* KAsS<sub>2</sub> (Cc): r2SCAN+rVV10 shear modulus 11 GPa, Young modulus 27 GPa
* Sr<sub>9</sub>O<sub>7</sub> (R-3m): r2SCAN+rVV10 theoretical E<sub>gap</sub> 0.0 eV
* LiInGe3 (I-4): r2SCAN+rVV10 ρ 5.21 g/cm³, formation energy with respect to competing phases 78 meV/atom, cohesive energy 3.40 eV atom⁻¹, density of states at the Fermi level 0.00 per eV per atom
* NaBeP (P-6m2): r2SCAN+rVV10 bulk modulus B 56 GPa
* CuScTe2 (P3m1): r²SCAN bulk modulus B 59 GPa
* LiAgGaAlO4 (Pc): r2SCAN+rVV10 net magnetization 0.0 μB/atom
* YF<sub>3</sub> (P-3c1): HSE06 theoretical E<sub>gap</sub> 10.0 eV
* IrAsTe (P2<sub>1</sub>3): r2SCAN+rVV10 ρ 11.09 g/cm³, formation energy with respect to competing phases -64 meV/atom, cohesive energy 4.87 eV atom⁻¹ [measured: IrAsTe (pyrite type, Pa-3): density = 11.19 g/cm³ (298 K, X-ray density)]
* ZnS (Pa-3), wavelength: 193: HSE06 with independent particles, at long wavelengths long-wavelength refractive index (HSE06-IPA) 2.43, static-limit birefringence Δn(0) at the HSE06 independent-particle level 0.000 [measured: ZnS (phase not stated): refractive index = 2.37 (single value); ZnS (wurtzite, P63mc): size of the birefringence = 0.02]
* HfO<sub>2</sub> (C2/m): PBE0 static dielectric constant ε<sub>0</sub> 12 [measured: HfO2 (phase not stated): static permittivity = 25 (298 K)]
* VO<sub>2</sub>F (Cmc2<sub>1</sub>): r2SCAN+U formation energy with respect to competing phases 57 meV/atom
* Ag<sub>6</sub>Sn<sub>3</sub>Ge<sub>4</sub>Si<sub>3</sub>P<sub>12</sub>(10-11) (R3): r2SCAN+rVV10 (remark: may be polar) surface energy per unit area 1.0 J/m^2
* TaCuP<sub>2</sub> (I-42d): r²SCAN E<sub>f</sub> -0.1 eV atom⁻¹
* Mn<sub>3</sub>Ni<sub>2</sub>Zn(001) (C2/m): r²SCAN surface energy per unit area 2.1 J/m^2
* TlTbSe<sub>2</sub> (R-3m): HSE06 (remark: 4f levels left out) theoretical E<sub>gap</sub> 1.7 eV
* BaCdSiS4 (Ama2): PBEsol, for one domain at 0 K magnitude of the longitudinal piezoelectric coefficient d<sub>33</sub> along c 1.4 pC/N
* LiAgAl<sub>2</sub>S<sub>4</sub> (I-4): r²SCAN bulk modulus B 58 GPa
* ScSbO<sub>4</sub>(012) (Pnc2): r²SCAN surface energy per unit area 1.6 J/m^2
* Ru4Si3 (Pnma): r²SCAN ρ 9.13 g/cm³, formation energy with respect to competing phases 11 meV/atom, cohesive energy 6.15 eV atom⁻¹, density of states at the Fermi level 0.39 per eV per atom
* La<sub>3</sub>Cu<sub>3</sub>Bi<sub>4</sub> (I-43d): HSEsol E<sub>f</sub> -0.8 eV atom⁻¹
* LiNbB<sub>4</sub> (P6/mmm): r²SCAN E<sub>f</sub> -0.5 eV atom⁻¹
* LaMg<sub>2</sub>VN<sub>4</sub> (P3<sub>1</sub>21): DD-RSH-CAM with spin-orbit coupling theoretical E<sub>gap</sub> 4.1 eV
* SbB3O6 (P213): HSE06 atomic volume 40 Å³ per atom
* TaIrSi (F-43m): Meep, on r2SCAN+rVV10 with the gap of HSE06 wire-grid polarizer extinction ratio at 365 nm 46.7 dB, pass-axis transmittance of the wire grid at 365 nm 45 %